DFT results

one-shot HSE06 on r2SCAN+rVV10 orbitals and geometries run on free-standing (001) slab of monoclinic (P21/c) HfO2 with 8 cation layers, with 2 H2O taken up on each face per 26 Å² cell (remark: not checked against measurements; sensitive to the arrangement of H; the k-mesh can miss a band edge) finished: two-surface average ionization energy (IE) = 7.06 eV, Eea averaged over the two sides = 1.25 eV, calculated band-gap energy (counting any surface states) = 5.82 eV
one-shot HSE06 on r2SCAN+rVV10 orbitals and geometries run on a free-standing (100) film of 6 cation layers cut from antipolar orthorhombic (Pbca) ZrO2, indexed on a 10.1 × 5.3 × 5.1 Å cell, with 1 NH3 taken up on each face per 27 Å² cell (remark: not checked against measurements; sensitive to the arrangement of H; the k-mesh can miss a band edge) finished: two-surface average ionization energy (IE) = 6.23 eV, Eea averaged over the two sides = 0.84 eV, calculated band-gap energy (counting any surface states) = 5.38 eV
HSE06 on r2SCAN+rVV10 geometries run on substrate-free cubic CeO2 film (Fm-3m fluorite phase, (110) orientation, 8 cation layers), bare (remark: not checked against measurements; the k-mesh can miss a band edge) finished: two-surface average ionization energy (IE) = 5.63 eV, Eea averaged over the two sides = 2.60 eV, calculated band-gap energy (counting any surface states) = 3.03 eV
one-shot HSE06 on r2SCAN+rVV10 orbitals and geometries run on free-standing (-111) slab of monoclinic (P21/c) HfO2 with 6 cation layers, bare, doped with 1 Ba for Hf and 1 O vacancy per 44 Å² cell, dopants in the middle layers (remark: not checked against measurements; the k-mesh can miss a band edge) finished: ionization energy (IE) on the side with the higher vacuum energy = 7.62 eV, ionisation energy I measured to the lower of the slab's two vacuum levels = 7.26 eV, electron affinity of the surface with the higher vacuum level = 2.60 eV, depth of the conduction band minimum below the lower of the two surface vacuum levels = 2.23 eV, calculated band-gap energy (counting any surface states) = 5.03 eV
HSE06 on r2SCAN+rVV10 geometries run on freestanding (001) film of orthorhombic TiO2 (brookite, space group Pbca) with a thickness of 4 cation layers, indexed on a 9.2 × 5.4 × 5.1 Å cell, bare (remark: not checked against measurements; the k-mesh can miss a band edge) finished: two-surface average ionization energy (IE) = 7.97 eV, Eea averaged over the two sides = 4.19 eV, calculated band-gap energy (counting any surface states) = 3.78 eV
r2SCAN+rVV10 run on free-standing (101) slab of tetragonal (P42/nmc) HfO2 with 6 cation layers, indexed on a 3.6 × 3.6 × 5.2 Å cell, bare, doped with 1 Al for Hf and 1 interstitial H per 45 Å² cell, dopants in the middle layers (remark: not checked against measurements; the doped film is only metastable; the k-mesh can miss a band edge) finished: ionization energy (IE) on the side with the higher vacuum energy = 7.16 eV, ionisation energy I measured to the lower of the slab's two vacuum levels = 7.12 eV, electron affinity of the surface with the higher vacuum level = 2.62 eV, depth of the conduction band minimum below the lower of the two surface vacuum levels = 2.58 eV, calculated band-gap energy (counting any surface states) = 4.54 eV
r2SCAN+rVV10 run on free-standing (001) slab of tetragonal (P42/nmc) Hf0.5Zr0.5O2 with 6 cation layers, indexed on a 3.6 × 3.6 × 5.2 Å cell, Hf and Zr in alternate planes, bare (remark: the same calculation in HSE06 missed its lab check; the k-mesh can miss a band edge) finished: E_vac − E_VBM(bulk) averaged over both surfaces = 8.22 eV
one-shot HSE06 on r2SCAN+rVV10 orbitals and geometries run on freestanding (101)-oriented rutile GeO2 (P42/mnm) film 6 cation layers thick, 2×1 cell, with 1 NH3 taken up on each face per 46 Å² cell (remark: this method missed its lab check; sensitive to the arrangement of H; the k-mesh can miss a band edge) finished: E_vac − E_VBM(bulk) averaged over both surfaces = 6.97 eV
r2SCAN+rVV10 run on freestanding (100)-oriented film of rocksalt AlN (Fm-3m, 5 cation layers thick), bare (remark: not checked against measurements; the k-mesh can miss a band edge) finished: two-surface average ionization energy (IE) = 4.96 eV, Eea averaged over the two sides = 1.16 eV, calculated band-gap energy (counting any surface states) = 3.80 eV
r2SCAN+rVV10 run on a free-standing (10-10) film of 3 cation layers cut from wurtzite (P63mc) ZnO, bare (remark: not checked against measurements; the k-mesh can miss a band edge) finished: two-surface average ionization energy (IE) = 5.92 eV, Eea averaged over the two sides = 4.57 eV, calculated band-gap energy (counting any surface states) = 1.35 eV
one-shot HSE06 on r2SCAN+rVV10 orbitals and geometries run on freestanding (0001)-oriented film of wurtzite GaN (P63mc, 3 cation layers thick), 2×2 cell, with 3 × (F⁻ added on the positive face and H⁺ added on the negative face) per 35 Å² cell (remark: not checked against measurements; sensitive to the arrangement of H; the k-mesh can miss a band edge) finished: ionization energy at the positive polar face = 8.12 eV, ionisation energy at the polarisation's negative face = 5.00 eV, electron affinity of the positive polar surface = 4.79 eV, EA (negative polar face) = 1.67 eV, calculated band-gap energy (counting any surface states) = 3.33 eV
one-shot HSE06 on r2SCAN+rVV10 orbitals and geometries run on 6-cation-layer free-standing (100) slab of C2/m θ-Al2O3, indexed on a 11.8 × 2.9 × 5.6 Å cell, 2×1 cell, with 2 HF taken up on each face per 33 Å² cell (remark: this method missed its lab check; sensitive to the arrangement of H; the k-mesh can miss a band edge) finished: E_vac − E_VBM(bulk) averaged over both surfaces = 7.94 eV
HSE06 on r2SCAN+rVV10 geometries run on a free-standing (01-11) film of 6 cation layers cut from hexagonal (P-3m1) La2O3, indexed on a 3.9 × 3.9 × 6.1 Å cell, in-plane lattice relaxed, with areas as cut, bare (remark: not checked against measurements; the k-mesh can miss a band edge) finished: two-surface average ionization energy (IE) = 5.76 eV, Eea averaged over the two sides = 1.03 eV, calculated band-gap energy (counting any surface states) = 4.73 eV
r2SCAN+rVV10 run on a free-standing (101) film of 6 cation layers cut from tetragonal (P42/nmc) HfO2, indexed on a 3.6 × 3.6 × 5.2 Å cell, 1×2 cell, bare, doped with 1 Si for Hf per 89 Å² cell, dopants in the second cation layer (remark: not checked against measurements; the k-mesh can miss a band edge) finished: IE (dopant-side face) = 7.23 eV, ionization energy (IE) on the side opposite the dopants = 7.24 eV, EEA at the dopant-side face = 2.33 eV, EA (far face) = 2.34 eV, calculated band-gap energy (counting any surface states) = 4.90 eV
r2SCAN+rVV10 run on free-standing (-111) slab of monoclinic (P21/c) ZrO2 with 6 cation layers, bare, doped with 2 La for Zr and 1 O vacancy per 44 Å² cell, dopants in the second cation layer (remark: not checked against measurements; the k-mesh can miss a band edge) finished: IE (dopant-side face) = 6.12 eV, ionization energy (IE) on the side opposite the dopants = 6.85 eV, EEA at the dopant-side face = 2.63 eV, EA (far face) = 3.36 eV, calculated band-gap energy (counting any surface states) = 3.49 eV
one-shot HSE06 on r2SCAN+rVV10 orbitals and geometries run on freestanding (110)-oriented rutile SnO2 (P42/mnm) film 4 cation layers thick, in-plane lattice relaxed, with areas as cut, bare (remark: not checked against measurements; the k-mesh can miss a band edge) finished: two-surface average ionization energy (IE) = 8.75 eV